Simulation summary

GGA-PBEsol gives Ba4Ti3SnS12 [I4mm, tetragonal] (remark: doubtful: the cell and its end members may not have kept one structure) a mixing energy relative to BaTiS3 and BaSnS3 in the P4mm structure of 33.40 meV/atom.